Calculated properties

| formula | space group | system | theory | remark | result |
|---|---|---|---|---|---|
| InSiTe$_{3}$ | #162 | electrons as charge carriers | PBEsol on HSE06 bands+SOC | - | carrier drift mobility in the a direction at room temperature 110 cm2/V·s; drift mobility along the c axis at room temperature 130 cm2/V·s |
| Si$_{3}$As$_{4}$ | #215 | - | r2SCAN | signs depend on the cell's orientation | e$_{14}$ 0.23 C/m2 |
| HfP2Se6 | R3 | - | r2SCAN+rVV10 | - | hafnium phonon band centre 115 cm-1; phosphorus phonon band centre 379 cm-1; selenium phonon band centre 140 cm-1 |
| K$_{2}$CoCr$_{4}$O$_{14}$·2H$_{2}$O | #2 | - | r2SCAN+U | without LO-TO splitting | highest-frequency Γ mode without LO–TO splitting 3570 cm-1 |